Simulation summary

| Crystal | Symmetry | Case | Method | Remark | Result | lab value |
|---|---|---|---|---|---|---|
| silicon-I | - | substitutional Zn atom adjacent to a substitutional Sn atom, charge -1, spin 1/2, about C3v symmetry, nucleus: Si with 1 Zn at 2.33 Å and 3 Si at 2.33 to 2.35 Å, 3.83 Å from the atom with the most spin, mean of 3 alike | DD-PBE0 on HSE06 geometries | the isotropic part lacks core polarization | ²⁹Si Fermi contact term -6.06 MHz; ²⁹Si anisotropic HFCC A_aniso (A∥ = A_iso + 2A_aniso) -3.35 MHz | - |
| atomic H adsorbed on Ge(100)-(2×1), with one OH and one H on each dimer, and every OH on the same side of the row | - | coverage 0.78 per nm², reacted: OH2 (with OH from the surface, unbound) | rev-vdW-DF2//r2SCAN+rVV10 | not checked against measurements; other products may be lower | energy of reactive adsorption from the gas phase, negative for exothermic adsorption -2.02 eV | - |
| Be-doped polar orthorhombic ZrO2 (Pca2₁) with Be on 3.12% of cation sites and charge-compensating vacancies on 1.56% of O sites | - | biaxially strained (0%) (111) film, one Zr31BeO63 special quasi-random supercell, monodomain state, direction 1 the long axis and direction 3 the polar axis, with P measured from fluorite | DFT-LDA | not checked against measurements; functionals disagree widely | out-of-plane d33,f of a substrate-clamped film 0.18 pm/V | - |
| α-PbO2-type TiO2 with 2 Al for Ti and 2 F for O in 8 formula units | - | lowest arrangement found, stress-free | HSE06 on r2SCAN+rVV10 geometries | the same calculation in r2SCAN+rVV10 missed its lab check; these methods wrongly put other TiO2 phases below rutile; the α-PbO2-type cell's phonons weren't tested | relative energy (rutile = 0) 33.6 meV per formula unit | - |
| the aqueous cleavage of the Si-O bond of Si(CH3)3-OSiH3 (a cluster model of a low-k organosilicate) by water (helped by H2SO4) | - | 3 further explicit waters, etchant at 1 mol/L, its parts already together, associative path | PBE0-D3(BJ)/SMD//B3LYP-D4 | this method missed its lab check; the change with temperature is unreliable | log10(k_Eyring/s⁻¹) per bond at 80 °C with 1 mol/L pre-associated etchant -2.7; log10(k_Eyring/s⁻¹) per bond at 160 °C with 1 mol/L pre-associated etchant -1.4 | - |
| bare copper(111) | - | reaction iPrOH → OiPr* + H* (by O-H scission; iPrOH = isopropanol), cell footprint 0.88 nm², gas pressure set to 10 Pa | transition-state theory on r2SCAN+rVV10 | this method missed its lab check on sticking probabilities | Arrhenius activation energy for reaction from the adsorbed state (250 °C) 0.87 eV; log10 A (s⁻¹), reaction from the adsorbed state, 250 °C 12.8; decadic logarithm of the rate coefficient in s⁻¹ for reaction out of the adsorbed state at 250 °C 4.4; log10 k_r (reverse reaction, k_r in s⁻¹) at 250 °C 2.0; log10 of the reactive sticking coefficient at 250 °C -5.8 | - |
| dissociative ionization of gaseous SbHF2 into SbF2 + H⁺ + 2 e⁻ by electron impact | - | - | PBE0-D3(BJ)//ωB97X-D3(BJ) | not checked against measurements | thermodynamic threshold (T = 0 K) 16.23 eV | - |
| alpha-Al2O3 | R-3c | Cl on O's site next to a vacancy of Al, charge -1, spin 1/2, about C1 symmetry, nucleus: Al with 6 O at 1.76 to 2.08 Å, 1.95 Å from the atom with the most spin | PBEsol on HSE06 geometries | the isotropic part lacks core polarization | ²⁷Al Fermi contact coupling A_iso -13.3 MHz; ²⁷Al anisotropic hyperfine constant b (A∥ = a + 2b) 0.61 MHz | - |
| the reaction CHOH* → HCO* + H* on Ru(10-15) | - | - | RPBE//rev-vdW-DF2 | - | activation barrier relative to the adsorbed reactant 0.80 eV | - |
| anatase TiO2 with 1 Sr for Ti and 2 interstitial H in 16 formula units | - | lowest arrangement found, stress-free, space group C2 | HSE06 on r2SCAN+rVV10 geometries | not checked against measurements | computed bandgap energy 3.66 eV | - |
| Mg + Cs system (two neutral atoms in free space) | - | state: lowest found, energy reference: free atoms | scalar-relativistic CCSD(T) | not checked against measurements | interatomic potential at 1.1 Å 88.93 eV; interatomic potential at 1.2 Å 64.64 eV; interatomic potential at 1.3 Å 47.64 eV; interatomic potential at 1.4 Å 35.22 eV; interatomic potential at 1.5 Å 26.04 eV; interatomic potential at 1.6 Å 19.32 eV | - |
| CdI2-type iridium ditelluride | - | - | RPBE | without dispersion, so weakly bound layers or chains may lie too far apart | cell length a 4.012 Å; lattice constant c 5.730 Å | a = 3.93, c = 5.393 Å (CdI2 type) |
| Ge-alloyed polar Pca2₁ Hf0.5Zr0.5O2 with Ge on 6.25% of cation sites | - | (111) film, in-plane biaxial strain 0%, a single quasi-random Hf15Zr15Ge2O64 configuration | r2SCAN+rVV10 | - | effective coordination number of Ge 5.6; mean bond distance of Ge to its bonded neighbours 1.920 Å; effective coordination number of Hf 6.5; mean bond distance of Hf to its bonded neighbours 2.118 Å; effective coordination number of Zr 6.6; mean bond distance of Zr to its bonded neighbours 2.137 Å | - |
| SiBr3 adsorbed on Si-terminated C49-TiSi2(021) (axes a < c < b) | - | - | rev-vdW-DF2 | some starts fell apart, so it may be short-lived | net adsorbate charge (Bader partitioning of the electron density) -0.30 e; adsorption-induced work function shift Δφ for a surface area of 1.36 nm² per adsorbate 0.04 eV; highest unscaled harmonic adsorbate frequency ω_max 417 1/cm | - |
| homogeneous gas reaction in which MoO2I2 and Zn(C2H5)2 swap ligands to yield MoO2(C2H5)I and Zn(C2H5)I | - | - | r2SCAN-D4//ωB97X-D3(BJ) | not checked against measurements | ΔH_r(T = 298 K) -61.2 kJ mol⁻¹ | - |
| Si3N4/Si(111) | - | Si atom (bonded to 1 H at 1.47 Å and 3 N at 1.69 to 1.79 Å; 1.7 Å from the defect's centre; 3.6 Å into the amorphous Si3N4 from the interface) at an N dangling bond (backed by three Si) (charge -1; 5.1 Å into the amorphous Si3N4 from the interface) in a stack | HSE06 ΔSCF | atoms' shifts narrowly missed their lab check; one small model of the interface; the frozen core made Si's shifts 12% too large in test molecules | Si 2p CLS vs. the same atom with the defect absent -1.11 eV | - |
| gas-phase electron-impact dissociative ionization RhCl(PF3) + e⁻ → PF3⁺ + RhCl + 2e⁻ | - | - | r2SCAN-D4//ωB97X-D3(BJ) | not checked against measurements; a ground state's spin is unsure | thermodynamic threshold (T = 0 K) 13.17 eV | - |
| adsorbate-free β-Si3N4(0001) | - | C atom (bonded to 3 H and N; 1.9 Å above the adsorbate-free surface's top heavy atom) of intact adsorbed SiMe3(NMe2), adsorbate coverage of 0.67 per nm² | r2SCAN ΔSCF on r2SCAN+rVV10 geometries | its lab check passed, but had no case like this; the surface is metastable, as it has a lower form; at best metastable, as a reacted form is lower | C 1s core ionization energy (relative to the vacuum level of the surface with no adsorbate, calibrated using one experimental peak) 290.97 eV | - |
| an interstitial N2 molecule in amorphous In-Ga-Zn oxide (In:Ga:Zn = 2:1:3) | - | at a site beside a void where it rests at charge 0 as an N2 molecule, with N bonded to no metal, and N bonded to Zn at 2.20 Å, Fermi level at the conduction band minimum, against N2 gas | r2SCAN meta-GGA | a learned potential made the glass; not checked against measurements; without dispersion; one site in one model | E_form, charge state 0 1.30 eV | - |
| gas-phase dissociative electron attachment e⁻ + MoO2Cl(OEt) → MoO2(OEt) + Cl⁻ | - | - | PBE0-D3(BJ)//ωB97X-D3(BJ) | not checked against measurements | thermodynamic threshold (T = 0 K) 0.76 eV | - |
| clean, atomically smooth (100) surface of body-centered cubic tungsten | - | 1×1 lateral periodicity | PBEsol with spin–orbit coupling + Boltzmann transport | the same calculation in r2SCAN missed its lab check; the bare face reconstructs in a wider cell | 1 - p (0 for a specular surface) 0.659; slope of film resistivity versus inverse thickness per surface, thick-film limit 13.32 μΩ cm nm; pre-relaxation diffuseness 1 - p of electron scattering (0 if perfectly specular) 0.578; slope of film resistivity versus inverse thickness per surface, thick-film limit, if surface scattering were fully diffuse 20.21 μΩ cm nm | - |
| cubic aluminum antimonide | - | substitutional P impurity at the Sb site, electrically neutral | r2SCAN + T-matrix | not checked against measurements | frequency of resonant phonon scattering 3.2 THz | - |
| gas-phase reaction WH6 + NH3 → WH5(NH2) + H2 | - | - | transition-state theory on ωB97M(2)//PBE0-D3(BJ) | not checked against measurements; the reactants first form a complex; the barrier from the reactants' complex may be much higher | log10 of the reaction frequency per molecule (s⁻¹) in 100 Pa of co-reactant at 200 °C 3.9; log10 of the reaction frequency per molecule (s⁻¹) in 100 Pa of co-reactant at 300 °C 3.8; log10 of the reaction frequency per molecule (s⁻¹) in 100 Pa of co-reactant at 400 °C 3.8 | - |
| Mo adatom at a close-packed step edge on Mo(110) | - | - | r2SCAN+rVV10 | the slab's magnetism may be an artefact | distance to the nearest Mo atom at the step's foot 2.39 Å; Bader atomic charge at the step foot -0.14 e; absolute Hirshfeld spin moment at the foot of the step 0.00 μ_B | - |
| In-Ga-Zn oxide (amorphous, 3:1:1 metal atomic ratio) | - | In atom (with a share of the trapped electrons; neighbours O at 2.08, 2.11 and 2.14 Å; nearest metal In at 2.76 Å; 1.56 Å from the defect) at an O vacancy holding one H (charge -1; as H on metal; the missing O was bonded to 2 In and 1 Zn; nearest metals In at 1.6 Å, In at 2.1 Å, In at 2.2 Å, Zn at 2.6 Å and Zn at 3.1 Å) | LAK ΔSCF on r2SCAN geometries | not checked against measurements; a learned potential made the glass; it may ionize in a larger cell; metals trap two of the electrons, and in HSE06 such forms are almost never as stable as charge +1; without the cell's charged background, about 0.2 eV higher per unit of positive charge | XPS chemical shift ΔE_b of the In 3d level relative to its mean in the defect-free film -0.66 eV | - |
| InGaZnO4 (amorphous) | - | O atom (bonded to 2 Ga and 1 Zn; 3.70 Å from the defect) at interstitial H (charge +1; as a hydroxyl; nearest metals In at 2.4 Å, Zn at 2.5 Å, Zn at 2.6 Å, In at 2.6 Å and Ga at 2.7 Å) | LAK on r2SCAN geometries | such values missed their lab check; a learned potential made the glass | C_Q(¹⁷O) 3.79 MHz | - |
| In-Ga-Zn oxide (amorphous, 2:1:1 metal atomic ratio) | - | O atom (neighbours Zn at 1.93 Å (which has 4 O), In at 2.13 Å (5 O), In at 2.22 Å (6 O), In at 2.61 Å (5 O); 2.62 Å from the defect) at an O vacancy (charge +1; the missing O was bonded to 2 In and 2 Zn; nearest metals Zn at 1.8 Å, Zn at 1.9 Å, In at 2.0 Å, In at 2.4 Å and Ga at 3.7 Å) | HSE06 on r2SCAN geometries | a learned potential made the glass; it may ionize in a larger cell; this form is never the stable one in HSE06 | s-like net spin within the atom's PAW radius 0.011 electrons; p-electron spin moment of the atom within its PAW sphere 0.059 electrons | - |
| C + Zr system (two neutral atoms in free space) | - | different orbitals for different spins, lowest state found | scalar-relativistic r2SCAN | - | total spin squared ⟨S²⟩ at an interatomic distance of 0.125 Å 2.00; total spin squared ⟨S²⟩ at an interatomic distance of 0.15 Å 2.00; total spin squared ⟨S²⟩ at an interatomic distance of 0.2 Å 2.00; total spin squared ⟨S²⟩ at an interatomic distance of 0.25 Å 2.00; total spin squared ⟨S²⟩ at an interatomic distance of 0.3 Å 6.00; total spin squared ⟨S²⟩ at an interatomic distance of 0.35 Å 6.00 | - |
| aqueous-phase complexation of [RhCl4(H2O)2]⁻ with Cl⁻ yielding [RhCl5(H2O)]²⁻ and H2O | - | - | ωB97M-V/SMD//B3LYP-D4 with no outer waters | this method missed its lab check; the method's mean absolute error on like measurements is 8.1 log units | log10 of the complex formation constant at 25 °C 2.8; standard reaction Gibbs energy at 25 °C -16.1 kJ mol⁻¹ | - |
| EtCOOH adsorbed on 4H-SiC(0001), with one OH on each top Si atom | - | intact molecule, surface coverage 1.02 nm^-2 | r2SCAN+rVV10 | not checked against measurements; an idealized termination | ΔE_ads (negative means binding) -0.68 eV | - |
| CO2 adsorption complex on hydroxylated wz-ZnO(10-10) (3.0 terminal OH/nm², 3.0 bridging OH/nm², 3.0 H2O/nm²) | - | intact molecule, surface coverage 0.75 nm^-2 | RPBE-D3//r2SCAN+rVV10 | not checked against measurements; at best metastable, as a reacted form is lower in r2SCAN+rVV10 | ΔE_ads (negative means binding) -0.30 eV | - |
| HfO2, tetragonal, S.G. P42/nmc, 9.38% of cation sites occupied by Ti | - | stress-free, Hf29Ti3O64 SQS supercell, one configuration | r2SCAN+rVV10 | the tetragonal cell is distorted, and is tetragonal only on average | effective coordination number of Ti 4.4; mean bond distance of Ti to its bonded neighbours 1.885 Å; effective coordination number of Hf 6.5; mean bond distance of Hf to its bonded neighbours 2.126 Å; effective coordination number of O 3.1; mean bond distance of O to its bonded neighbours 2.098 Å | - |